## Nb2Co3Ir (P63/mmc)
r2SCAN meta-GGA results
size of the spin moment per cobalt atom with spin-orbit interaction included: 1.64 μ_B

## Co₃Zn₂ (R-3m)
r2SCAN meta-GGA results
NN Co–Co separation: 2.43 angstrom
NN Zn–Zn separation: 2.55 angstrom

## SrPd₂PtAs (P4/nmm)
r2SCAN meta-GGA results
bulk modulus: 109 GPa

## 2H-AgNiO₂ (P6₃/mmc)
r2SCAN+U results
net magnetization: 0.25 μ_B/atom

## MgCu₂Au₈ (C2/m)
r2SCAN meta-GGA results
stiffness coefficient c46: 9.7 GPa

## BaAg₂S₂ (I4/mmm)
r2SCAN meta-GGA results
conduction-band density-of-states effective mass: 0.24 m₀
conduction-band effective DOS at 300 K: 2.9e+18 per cm³
energy difference between the first and second conduction bands: 0.38 eV
effective mass of holes: 1.2 m₀
hole density-of-states effective mass: 3.1 m₀
N_V (300 K): 1.4e+20 per cm³

## La₆Zn₅Ga (Cmmm)
r2SCAN meta-GGA results
bare intraband plasma frequency ħω_p: 3.54 eV
lowest principal unscreened plasma frequency: 3.39 eV
lowest plasmon energy: 11.84 eV
localized surface plasmon resonance quality factor −ε_1/ε_2 at 633 nm: 0.21
α_s (opaque sample): 37 %
luminous transmittance of a 10 nm thick film: 21 %

## YSc₃Se₄ (Cmmm)
r2SCAN meta-GGA results
mean atoms-in-molecules (AIM) charge on Y: 1.70 e
mean atoms-in-molecules (AIM) charge on Sc: 1.57 e
mean atoms-in-molecules (AIM) charge on Se: -1.60 e

## NH₄CuPO₄·H₂O (Pmn2₁)
r2SCAN+U+rVV10 results
H–O nearest-neighbor distance: 0.98 angstrom
N–H nearest-neighbor distance: 1.03 angstrom
P–O nearest-neighbor distance: 1.53 angstrom
Cu–O nearest-neighbor distance: 1.93 angstrom

## Pd4SnSb (C2/m)
r2SCAN meta-GGA results
volume-normalized absorption cross section of a small nanosphere in water (400–700 nm): 21 μm²/μm³
volume-normalized absorption cross section of a small nanosphere in water (700–1350 nm): 5.7 μm²/μm³

## Ba₂AgGe₂Si (Fmmm)
r2SCAN meta-GGA results
R at λ = 450 nm: 39 %
R at λ = 550 nm: 44 %
R at λ = 633 nm: 42 %
R at λ = 650 nm: 42 %

## Mg6AuSn (P4/mmm)
r2SCAN meta-GGA results
G-modulus: 26.9 GPa
Young's modulus E: 69.3 GPa
Poisson's ratio ν: 0.29
mass density: 4.68 g cm⁻³
modulus of hydrostatic compression: 54.7 GPa
elastic anisotropy (universal index): 0.06